First-principles data

formula  functional  remark  energy difference between substitutional F and the most stable state of F there [eV]  ΔE(F_i) relative to the most stable F state there [eV]
F diffusion along the Σ17 (530)[001] symmetric tilt grain boundary in bcc W  RPBE  the same calculation in r2SCAN missed its lab check  0.00  0.07